Computed values

[HISS] Mg2STe (I-42d): calculated band-gap energy = 3.77 eV